Calculated properties

r2SCAN gives Pd3CuAu12 (P4/mmm) a states at Fermi level with spin-orbit coupling of 0.35 per eV per atom.